First-principles data

Crystal & Case & Functional & qB(reacting Ru, TS) from Bader charge analysis [e] & qB(reacting C, TS) from Bader charge analysis [e] & qB(reacting H, TS) from Bader charge analysis [e] \\
\hline
clean (0001) surface of ruthenium & reaction Ru(EtCp)2 → C14H17Ru* + H* (by C-H scission; Ru(EtCp)2 = bis(ethylcyclopentadienyl)ruthenium) at a full inhibitor layer of 1,3-dimethylimidazol-2-ylidene (bound by IMe → C5H7N2* + ½ H2; 3.8 per nm²), 1.57 nm² cell & r2SCAN+rVV10 & 0.09 & -0.15 & -0.06 \\